First-principles data

## Al8CuNi6Pt (Pmmm)
DFT (LDA) results
unit cell dimension a: 2.875 Å
unit cell dimension b: 5.673 Å
cell length c: 11.68 Å
ρ: 7.207 g/cm³
mean NN distance: 2.470 Å

## InNi2Sb (Pmn21), -4.5% uniaxial strain parallel to [001]
DFT-PBEsol results
unit cell dimension a: 3.926 Å
unit cell dimension b: 6.182 Å
cell length c: 5.232 Å
ρ: 9.258 g/cm³
mean NN distance: 2.571 Å
minimum distance from Sb to its nearest neighbors: 2.539 Å

## Si2CGe (I-42d)
DFT-PBEsol results
unit cell dimension a: 4.981 Å
cell length c: 9.619 Å
ρ: 3.919 g/cm³
mean NN distance: 2.047 Å
minimum distance from Ge to its nearest neighbors: 2.365 Å
first-shell Ge bond distance (max.): 2.365 Å

## BiCuPCl (R3m), under 1 GPa
DFT-PBE results
unit cell dimension a: 3.841 Å
cell length c: 24.52 Å
ρ: 5.391 g/cm³
mean NN distance: 2.361 Å
mean distance between the P site and its first-shell neighbors: 2.190 Å